Relaxed structures from a DFT study of a free-standing (100) film of 6 cation layers cut from rutile (P42/mnm) TiO2; 2×2 cell, with 3 × (O replaced by 2 F) on each face per 54 Å² cell

They can include metastable forms, forms that only their symmetry keeps from distorting, and reference structures, such as a clean host or a free molecule. Many lattices were held, and may come from another functional. Learned potentials proposed many of the starting structures, and made any amorphous part.

A film (12 F, 42 O and 24 Ti atoms), relaxed in r2SCAN+rVV10:
78
Lattice="5.9013 0 0 0 9.1678 0 0 0 28.6" pbc="T T F"
F 2.875 1.169 7.022
F 5.886 1.173 7.021
F 3.133 5.708 7.074
O 1.541 3.59 7.615
F 4.504 3.54 7.709
F 1.467 8.182 7.729
O 4.342 8.219 7.726
Ti 0.205 2.661 8.166
Ti 3.019 0.103 8.416
Ti 2.847 4.664 8.45
Ti 5.777 8.906 8.499
O 1.312 1.157 9.202
O 4.475 1.007 9.268
O 1.634 5.61 9.396
F 4.299 5.591 9.475
O 5.892 3.196 9.947
O 2.963 3.216 9.961
O 5.877 7.809 9.974
O 2.919 7.903 10.028
Ti 1.465 6.793 10.731
Ti 1.47 2.237 10.874
Ti 4.353 2.386 10.862
Ti 4.321 6.978 10.919
O 2.94 1.336 11.658
O 5.899 1.365 11.713
O 5.872 5.963 11.708
O 2.941 5.996 11.754
O 1.463 3.679 12.246
O 4.411 3.665 12.261
O 1.453 8.269 12.309
O 4.423 8.264 12.287
Ti 0.034 0.024 13.108
Ti 5.899 4.637 13.056
Ti 2.904 4.611 13.201
Ti 2.9 9.137 13.224
O 1.47 0.936 14.037
O 4.401 0.949 14.029
O 1.454 5.503 14.011
O 4.412 5.499 14.024
O 2.93 3.225 14.569
O 5.894 3.211 14.568
O 2.95 7.807 14.576
O 5.871 7.813 14.583
Ti 4.436 2.296 15.361
Ti 4.449 6.86 15.413
Ti 1.436 2.358 15.515
Ti 1.421 6.896 15.517
O 2.934 1.379 16.337
O 5.883 1.388 16.345
O 2.923 5.962 16.307
O 5.894 5.973 16.297
O 4.407 3.703 16.847
O 1.473 3.669 16.891
O 1.45 8.239 16.884
O 4.406 8.209 16.938
Ti 2.978 0.107 17.724
Ti 3.03 4.657 17.681
Ti 5.865 9.139 17.729
Ti 5.879 4.492 17.869
O 1.455 0.908 18.646
O 4.388 0.924 18.631
O 1.467 5.514 18.622
O 4.422 5.605 18.57
F 3.045 3.291 19.13
O 5.711 3.313 19.211
O 2.868 7.887 19.328
O 0.136 8.04 19.393
Ti 1.564 6.613 20.087
Ti 4.502 2.368 20.159
Ti 4.321 6.977 20.178
Ti 1.243 0.359 20.433
F 2.845 1.241 20.884
O 3 5.928 20.868
F 5.876 5.892 20.865
O 5.81 1.291 20.985
F 4.212 3.412 21.533
F 1.458 8.047 21.579
F 4.47 8.045 21.571

A film (12 F, 42 O and 24 Ti atoms), relaxed in r2SCAN+rVV10:
78
Lattice="5.9013 0 0 0 9.1678 0 0 0 28.6" pbc="T T F"
F 0.009 1.19 7.022
F 3.017 1.189 7.019
F 2.749 5.729 7.082
O 4.351 3.61 7.613
F 1.385 3.553 7.717
O 1.55 8.242 7.727
F 4.423 8.197 7.731
Ti 5.682 2.676 8.17
Ti 2.877 0.124 8.413
Ti 3.049 4.681 8.452
Ti 0.112 8.924 8.502
O 4.583 1.172 9.2
O 1.42 1.027 9.272
O 4.252 5.634 9.4
F 1.585 5.602 9.481
O 0.001 3.21 9.95
O 2.93 3.233 9.961
O 0.018 7.825 9.975
O 2.964 7.919 10.03
Ti 4.43 6.814 10.745
Ti 1.547 2.39 10.844
Ti 4.433 2.26 10.898
Ti 1.578 6.983 10.905
O 2.952 1.349 11.66
O 5.898 1.378 11.716
O 0.015 5.975 11.71
O 2.953 6.011 11.756
O 4.431 3.687 12.247
O 1.482 3.682 12.26
O 1.466 8.271 12.294
O 4.44 8.284 12.3
Ti 5.888 4.642 13.048
Ti 5.838 0.009 13.089
Ti 2.925 0.006 13.246
Ti 2.933 4.628 13.212
O 1.499 0.953 14.041
O 4.418 0.957 14.036
O 1.477 5.514 14.014
O 4.435 5.509 14.025
O 0.007 3.218 14.567
O 2.958 3.235 14.569
O 2.962 7.815 14.576
O 5.894 7.822 14.586
Ti 4.462 2.342 15.411
Ti 4.476 6.862 15.449
Ti 1.461 2.329 15.469
Ti 1.449 6.913 15.482
O 0.001 1.395 16.345
O 2.958 1.388 16.341
O 0.011 5.98 16.297
O 2.946 5.97 16.306
O 4.428 3.707 16.841
O 1.492 3.675 16.886
O 1.471 8.245 16.885
O 4.426 8.215 16.938
Ti 3.002 0.119 17.73
Ti 3.044 4.678 17.694
Ti 5.9 9.137 17.726
Ti 0.024 4.482 17.847
O 1.474 0.914 18.647
O 4.409 0.928 18.634
O 1.488 5.519 18.621
O 4.437 5.611 18.569
F 3.067 3.294 19.123
O 5.733 3.318 19.202
O 2.887 7.891 19.329
O 0.157 8.044 19.392
Ti 1.586 6.62 20.095
Ti 4.526 2.375 20.152
Ti 4.343 6.976 20.169
Ti 1.263 0.365 20.436
F 2.864 1.248 20.883
O 3.019 5.93 20.867
F 5.898 5.893 20.862
O 5.832 1.298 20.987
F 4.235 3.42 21.525
F 4.495 8.041 21.565
F 1.478 8.05 21.581

A film (12 F, 42 O and 24 Ti atoms), relaxed in r2SCAN+rVV10:
78
Lattice="5.9013 0 0 0 9.1678 0 0 0 28.6" pbc="T T F"
F 0.059 1.183 7.023
F 2.883 1.175 7.021
F 2.811 5.732 7.105
O 4.395 3.58 7.63
F 1.422 3.593 7.689
F 1.518 8.185 7.682
O 4.39 8.217 7.756
Ti 5.769 2.687 8.154
Ti 3.057 0.122 8.418
Ti 3.102 4.68 8.476
Ti 5.857 8.897 8.484
O 4.561 1.107 9.179
O 1.403 1.043 9.28
O 4.279 5.634 9.428
F 1.608 5.582 9.49
O 5.888 3.193 9.939
O 2.949 3.214 9.962
O 0.031 7.822 9.973
O 2.924 7.924 10.018
Ti 1.531 2.233 10.761
Ti 4.445 6.805 10.799
Ti 4.404 2.368 10.949
Ti 1.582 6.998 10.885
O 2.961 1.346 11.664
O 5.897 1.384 11.716
O 0.001 5.976 11.718
O 2.96 6.019 11.764
O 1.482 3.695 12.258
O 4.426 3.685 12.259
O 1.464 8.27 12.298
O 4.438 8.292 12.291
Ti 5.853 0.029 13.093
Ti 0.052 4.631 13.066
Ti 2.917 4.618 13.203
Ti 2.935 9.162 13.246
O 1.493 0.953 14.039
O 4.418 0.957 14.038
O 1.472 5.515 14.018
O 4.43 5.509 14.032
O 0.004 3.22 14.567
O 2.957 3.234 14.57
O 2.959 7.818 14.578
O 5.894 7.825 14.586
Ti 4.456 2.352 15.405
Ti 4.474 6.835 15.412
Ti 1.458 2.316 15.485
Ti 1.441 6.938 15.512
O 0 1.399 16.347
O 2.954 1.389 16.342
O 0.013 5.985 16.3
O 2.942 5.974 16.311
O 4.425 3.708 16.843
O 1.493 3.681 16.887
O 4.424 8.222 16.943
O 1.47 8.252 16.89
Ti 2.998 0.112 17.731
Ti 3.02 4.667 17.676
Ti 5.874 9.144 17.74
Ti 0.001 4.502 17.865
O 4.407 0.933 18.637
O 1.487 5.521 18.624
O 4.44 5.611 18.57
O 1.474 0.917 18.653
F 3.068 3.299 19.128
O 5.732 3.321 19.207
O 2.886 7.892 19.328
O 0.155 8.045 19.392
Ti 1.586 6.624 20.097
Ti 4.524 2.383 20.16
Ti 4.343 6.971 20.165
Ti 1.265 0.373 20.437
F 2.866 1.255 20.89
O 3.018 5.931 20.868
F 5.899 5.894 20.864
O 5.83 1.302 20.988
F 4.24 3.429 21.534
F 4.496 8.04 21.56
F 1.48 8.054 21.579
